1. TaWSe<sub>4</sub>, isolated sheet: PBEsol density of states within about 0.4 eV of the Fermi level 0.484 states/eV per atom
2. NiTi [P2<sub>1</sub>/m, No. 11], Ag incorporated on the Ni sublattice (Ag<sub>Ni</sub>), biaxial ε<sub>∥</sub> = -1.5% on (010), 25% Ag: LDA density of states within about 0.4 eV of the Fermi level 1.116 states/eV per atom
3. Zr<sub>3</sub>PtS<sub>4</sub>Te<sub>4</sub> [Pm, No. 6], neutral missing S atom (v<sub>S</sub>) (site 3 of 4), periodic cell with 24 atoms: r²SCAN+D3(BJ) density of states within about 0.4 eV of the Fermi level 0.288 states/eV per atom
4. AuCuSnBi [P3m1, No. 156], Sb incorporated on the Sn sublattice (Sb<sub>Sn</sub>), substitution level 1/9: PBE density of states within about 0.4 eV of the Fermi level 0.392 states/eV per atom
5. hexagonal WC [P-6m2], F substituting for C, 1 in 18: PBEsol density of states within about 0.4 eV of the Fermi level 0.193 states/eV per atom
6. Si<sub>4</sub>GeC<sub>3</sub> [P-43m, No. 215], neutral Si-on-C antisite defect (Si<sub>C</sub>), periodic cell with 32 atoms: PBEsol density of states within about 0.4 eV of the Fermi level 0.126 states/eV per atom
7. ordered Hf<sub>0.5</sub>Ti<sub>0.5</sub>Se<sub>2</sub>, isolated sheet: PBE (remark: doubtful) density of states within about 0.4 eV of the Fermi level 0.189 states/eV per atom
8. Fe3Al [Fm-3m], neutral Fe vacancy (next to 8 Fe), 32-atom cell: r²SCAN+rVV10 density of states within about 0.4 eV of the Fermi level 0.676 states/eV per atom, spin polarisation near the Fermi level -47.76 %, net spin moment of the cell 57.45 μB, largest spin moment on one atom 2.796 μB
9. NiRu<sub>3</sub>Si<sub>8</sub> [Pm-3m, No. 221]: PBE+rVV10L density of states within about 0.4 eV of the Fermi level 0.461 states/eV per atom
10. ZrTa<sub>2</sub>C<sub>3</sub> [P-3m1, No. 164], neutral missing Zr atom (v<sub>Zr</sub>), periodic cell with 24 atoms: r²SCAN density of states within about 0.4 eV of the Fermi level 0.238 states/eV per atom
11. YBr [P-3m1, No. 164], La incorporated on the Y sublattice (La<sub>Y</sub>), 5.56% La substitution: PBEsol (remark: doubtful: the cells may differ in a second way, such as a distortion that only some of them made, so their differences needn't come from the stated change) density of states within about 0.4 eV of the Fermi level 0.944 states/eV per atom
12. Hf<sub>2</sub>ZrNb<sub>2</sub>S<sub>10</sub>, isolated sheet: r²SCAN+SOC density of states within about 0.4 eV of the Fermi level 0.292 states/eV per atom
13. C15 HfV<sub>2</sub> [Fd-3m, No. 227], neutral vanadium-on-Hf antisite defect, periodic cell with 24 atoms: WC density of states within about 0.4 eV of the Fermi level 1.988 states/eV per atom
14. erlichmanite (OsS<sub>2</sub>), Cl incorporated on the S sublattice (Cl<sub>S</sub>), substitution level 1/32: r²SCAN (remark: doubtful: the average over energy may be far from the value at the Fermi level itself, and can even change the other way) density of states within about 0.4 eV of the Fermi level 0.052 states/eV per atom
15. CoNi<sub>2</sub>Cu<sub>3</sub> [P3m1, No. 156]: LDA density of states within about 0.4 eV of the Fermi level 0.920 states/eV per atom, spin polarisation near the Fermi level -37.11 %, largest spin moment on one atom 1.538 μB
16. Nb<sub>4</sub>TaC<sub>2</sub>N<sub>3</sub> [Pm, No. 6]: LDA density of states within about 0.4 eV of the Fermi level 0.454 states/eV per atom